DFT results

FeTl2F6 (P-1)
functional: HSE06
calculated energy band gap: 0.22 eV

Ti2Cs3Cl9 (P63/mmc)
functional: HSE06
calculated energy band gap: 2.71 eV

6H-zinc sulfide
functional: GW (G0W0 from r2SCAN)
calculated energy band gap: 3.69 eV
experimental value: band gap = 3.84 eV (6H)

Ca3BiP (Pm-3m)
functional: HSE06
calculated energy band gap: 0.62 eV

Rb3AsO3S (P21/m)
functional: HSE06
calculated energy band gap: 4.65 eV

sodium indium tungstate (P2/c)
functional: HSE06
calculated energy band gap: 4.78 eV

Al5Rh6Sc (Cmmm)
functional: r²SCAN
calculated energy band gap: 0.00 eV

HgK2F4 (Fdd2)
functional: HSE06
calculated energy band gap: 4.36 eV

BiBaK (P63/mmc)
functional: HSE06
calculated energy band gap: 0.36 eV

RhBa2Rb3O6 (C2/m)
functional: HSE06
calculated energy band gap: 1.50 eV

Ga2InBa3O8 (C2/m)
functional: HSE06
calculated energy band gap: 2.48 eV

AuPd2Ca6 (Immm)
functional: r²SCAN
calculated energy band gap: 0.00 eV

elpasolite CrNaRb2F6
functional: HSE06
calculated energy band gap: 5.84 eV

BiCo3La3 (P21/m)
functional: r²SCAN
calculated energy band gap: 0.00 eV

Sm3TiSb5 (P63/mcm)
functional: r2SCAN+rVV10
remark: 4f levels left out
calculated energy band gap: 0.00 eV

NpAc6O12 (R-3)
functional: HSE06
calculated energy band gap: 3.67 eV

ZnNa2Cs3F9 (P-3m1)
functional: HSE06
calculated energy band gap: 0.00 eV

Ir2Nb2Mg (P4/mbm)
functional: r²SCAN
calculated energy band gap: 0.00 eV

C16H12ClFO2S (P-1)
functional: HSE06
calculated energy band gap: 3.44 eV

cobalt ultraphosphate (P21/c)
functional: HSE06
calculated energy band gap: 5.12 eV

EuH4P2O8 (P1)
functional: HSE06
calculated energy band gap: 3.10 eV

WSr2BaN4 (Pbca)
functional: HSE06
calculated energy band gap: 3.38 eV

Rb2TeCl2F4 (I4/mmm)
functional: r2SCAN+rVV10
calculated energy band gap: 3.24 eV

Ti2O9P2 (C2/m)
functional: HSE06
calculated energy band gap: 4.28 eV

IrMnLi4O6 (C2)
functional: HSE06
calculated energy band gap: 1.61 eV

MgHfN2 (I41/amd)
functional: HSE06
calculated energy band gap: 1.78 eV

Pu2NiNaS4 (Cmcm)
functional: r²SCAN
calculated energy band gap: 0.00 eV

SnPa2CoO8 (Cmmm)
functional: r2SCAN+U
calculated energy band gap: 3.18 eV

NaBa3IrO6 (R-3c)
functional: HSE06
calculated energy band gap: 1.46 eV

C12H18N2O2 (P21/c)
functional: HSE06
calculated energy band gap: 6.12 eV

InEuNa2Sb2 (Pmc21)
functional: r2SCAN+rVV10
calculated energy band gap: 0.00 eV

PuLa2Li3Se6 (C2/m)
functional: HSE06
calculated energy band gap: 2.11 eV